Computed values

Q: What does PBE give for the (11-20) surface of InAl4Sb5 (R3m) (6.7 Å film)?
A: The mean distance to the nearest neighbour is 2.706 Å, the distance between the film's outermost nuclei is 5.313 Å and the shortest distance between two atoms is 2.671 Å.

Task: estimate the LDA result for PbSnSTe (R3m).
Answer: formation energy -0.4 eV per atom

Task: estimate the r²SCAN+rVV10 result for the (100) surface of tetragonal ThOSe (#129) (film 6.0 angstroms in thickness).
Answer: electron affinity 2.6 eV

Q: What does PBE give for the (11$\bar{2}$0) surface of hexagonal FeTaN$_{2}$ (#187) (film 4.4 angstroms in thickness)?
A: The surface energy is 1.9 J/m².

Q: What does PBE give for Sn substituting for As in Cu3AsSe4 (I-42m) (1 in 4) (remark: doubtful: it includes the strain energy of another functional's geometry)?
A: The substitution energy is -1.2 eV.

Task: estimate the PBEsol+D3(BJ) result for the (100) surface of orthorhombic In$_{2}$PBr (#31) (film 8.3 angstroms in thickness).
Answer: surface energy 0.4 J/m²

Task: estimate the PBEsol result for the (010) surface of monoclinic Bi$_{2}$Sb$_{2}$Se$_{3}$Te$_{3}$ (#8) (film 8.4 angstroms in thickness) (remark: doubtful: it includes the strain energy of another functional's geometry).
Answer: surface energy 0.5 J/m²

Q: What does r2SCAN give for Cl substituting for Se (site 1 of 4) in HfSSe (P3m1) (25% Cl) (remark: doubtful)?
A: The net spin moment of the cell is 0.409 μB and the largest spin moment on one atom is 0.199 μB.